{"formula": "clean Cu(111) surface", "case": "surface Cu atom (bonded to 9 Cu, and to Si of the adsorbate; level with the adsorbate-free surface's top heavy atom; Cu-Cu 2.48 to 2.61 Å, Cu-adsorbate Si 2.27 Å; one of 2 alike) beside intact adsorbed SiCl2, coverage 1.14 per nm²", "xc": "PBEsol ΔSCF on r2SCAN+rVV10 geometries", "remark": "its lab check passed, but had no case like this; at best metastable, as a reacted form is lower", "Cu 2p3/2 core-level binding energy relative to EF (calibrated against one experimental peak) [eV]": 933.14, "Cu 2p3/2 binding energy shift relative to the substrate peak [eV]": 0.33}